Computed values

Q: What does r2SCAN give for a (0001) slab of NbTaScCaO₃N₃ [R3, no. 146] (remark: may be polar)?
A: The γ_surf is 1.66 J m⁻².